Simulation summary

| Compound | System | Theory | Remark | Result |
|---|---|---|---|---|
| the gas-phase ion-pair formation e⁻ + V(SH)2 → V(SH)⁺ + SH⁻ + e⁻ | - | PBE0-D3(BJ)//ωB97X-D3(BJ) | not checked against measurements | 0 K thermochemical threshold energy 8.22 eV |
| (0001)-oriented β-Si₃N₄ with 6.0 NH₂ and 6.0 NH surface species per nm² | band of the symmetric N-H stretch of weakly hydrogen-bonded NH2 bonded to Si (3 modes per cell) at the reacting site after the step N-H* + SiMe3(NMe2) → N-SiMe2(NMe2)* + CH4, cell area 1.5 nm² | r2SCAN+rVV10 | the product may have lower forms | average length of the bonds undergoing the stretching vibration 1.012 Å; longitudinal Cartesian force constant between the bonded atoms 41.5 eV/Å²; H-bond length d(H···N) 2.27 Å |